Simulation summary

r2SCAN+rVV10 run on SiH4/InP(110), clean surface, coverage 0.68 per nm², intact finished: shortest H-In bond length between adsorbate and surface = 2.36 Å, largest adsorption-induced change in Si-H bond length = 0.023 Å